| formula | space group | system | method | remark | result |
|---|---|---|---|---|---|
| amorphous multicomponent oxide with In, Ga and Zn cations in a mole ratio of 3:1:2 | - | O atom (neighbours Zn at 1.90 Å (which has 4 O), In at 2.11 Å (4 O), In at 2.17 Å (6 O), In at 2.29 Å (5 O); 2.57 Å from the defect) at an O vacancy holding two H (charge 0; as two H on metals; the missing O was bonded to 2 In and 1 Ga; nearest metals Ga at 1.8 Å, In at 2.1 Å, In at 2.4 Å, Ga at 3.4 Å and Zn at 3.5 Å) | r2SCAN ΔSCF | not checked against measurements; a learned potential made the glass | XPS chemical shift ΔEb of the O 1s level relative to its mean in the defect-free film -0.23 eV |
| low-density a-InGaZnO₄ (ρ = 5.53 g/cm³) | - | O atom (neighbours Ga at 1.87 Å (which has 4 O), Ga at 2.04 Å (4 O), In at 2.16 Å (4 O); 1.81 Å from the defect) at an O vacancy (charge +2; the missing O was bonded to 3 In and 1 Ga; nearest metals Ga at 2.1 Å, In at 2.3 Å, In at 2.6 Å, In at 2.6 Å and Ga at 3.3 Å) | r2SCAN ΔSCF | not checked against measurements; a learned potential made the glass; includes a lasting rearrangement of the glass; without the cell's charged background, about 0.2 eV higher per unit of positive charge | XPS chemical shift ΔEb of the O 1s level relative to its mean in the defect-free film 0.81 eV |
| SiO₂(101) (α-cristobalite, single SiOH: 4.9 nm⁻²) | - | O atom (in C4H10AlO; bonded to C and Al; accepting an H bond from O) of the adsorbed product of the step O-H* + AlMe2(OiPr) → O-AlMe(OiPr)* + CH4, 0.61 nm⁻² coverage | HSE06 ΔSCF on r2SCAN+rVV10 geometries | not checked against measurements; the product may have lower forms | O 1s binding energy shift relative to O bonded to C and Al in gas-phase AlMe2(OiPr) -0.05 eV |
| cubic Y₂O₃ | Ia3̄, no. 206 | Al_{Y} defect, charge 0, on the Y site with 6 O at 2.25 to 2.33 Å, atom: O with 3 Y at 2.15 to 2.18 Å, 2.8 Å from the defect | HSE06 ΔSCF on r2SCAN geometries | such values missed their lab check | O 1s core-level shift (CLS) referenced to the ideal bulk crystal -0.54 eV |